First-principles data

monoclinic Zn3Al intermetallic (C2/m, No. 12); r2SCAN meta-GGA; mean Bader basin volume (Zn) 15.6 Å³; mean Bader basin volume (Al) 12.7 Å³
monoclinic Sc4Sb2TeSe (P2/m, No. 10); r2SCAN meta-GGA; unscreened plasma energy of free electrons 3.96 eV; least unscreened plasma energy over polarisations 3.86 eV; lowest plasmon 16.50 eV; sunlight absorbed by an opaque piece 59 %; daylight through a 10 nm film 43 %; width of hyperbolic range 0.00 eV